r2SCAN meta-GGA predicts that monoclinic Ca2Mg3Pd2 [C2/m, #12] has an interband imaginary permittivity ε″ at 3 eV of 4.9 and an interband imaginary permittivity ε″ at 5 eV of 3.6.
r2SCAN meta-GGA gives orthorhombic Cu2Au3Al [Cmmm, #65] an interband imaginary permittivity ε″ at 3 eV of 9.9 and an interband imaginary permittivity ε″ at 5 eV of 4.8.